Simulation summary

- AlGaN<sub>6</sub>Sc<sub>4</sub> (space group C2/m, No. 12): SevenNet-l3i5 (machine-learned potential) ΔH<sub>f</sub> -1.48 eV atom⁻¹
- GeSc<sub>2</sub>Se<sub>2</sub>Te<sub>2</sub>, atomically thin sheet: DFT-PBE (remark: doubtful: it includes the strain energy of another functional's geometry) ΔH<sub>f</sub> -1.00 eV atom⁻¹
- thallium(I) metavanadate (space group Pbcm, No. 57): DFT-PBEsol ΔH<sub>f</sub> -1.94 eV atom⁻¹
- BaIPPb (space group Pmm2, No. 25): PBE+D3(BJ) ΔH<sub>f</sub> -0.69 eV atom⁻¹
- N<sub>2</sub>NbZr (space group P4/mmm, No. 123): PET-MAD-S 1.6 (machine-learned potential) ΔH<sub>f</sub> -1.52 eV atom⁻¹
- C15 Al<sub>2</sub>Ca (space group Fd-3m, No. 227): DFT (LDA) (remark: doubtful: it includes the strain energy of another functional's geometry) ΔH<sub>f</sub> -0.37 eV atom⁻¹; vs expt.: formation enthalpy -100 kJ/mol, or -0.346 eV/atom
- Al<sub>2</sub>Ga<sub>2</sub>InN<sub>5</sub> (space group R3m, No. 160): MACE-MPA-0+D3(BJ) (machine-learned potential) ΔH<sub>f</sub> -0.82 eV atom⁻¹
- AsBrNi<sub>2</sub> (space group P-4m2, No. 115): WC ΔH<sub>f</sub> 0.08 eV atom⁻¹
- Ta2Nb3MoC6 (space group P3m1): DFT (LDA) (remark: doubtful: it includes the strain energy of another functional's geometry) ΔH<sub>f</sub> -0.55 eV atom⁻¹
- Mo<sub>2</sub>Se<sub>7</sub>Ta<sub>2</sub>Te (space group P3m1, No. 156): DFT (LDA) (remark: doubtful: it includes the strain energy of another functional's geometry) ΔH<sub>f</sub> -0.70 eV atom⁻¹
- Mg2Hg3SeTe4 (space group Imm2): DFT-PBE ΔH<sub>f</sub> -0.51 eV atom⁻¹
- Zr3Si (space group P42/n): DFT-PBEsol ΔH<sub>f</sub> -0.62 eV atom⁻¹; vs expt.: formation enthalpy -52 kcal/mol, or -0.564 eV/atom (single crystal, 298.15 K)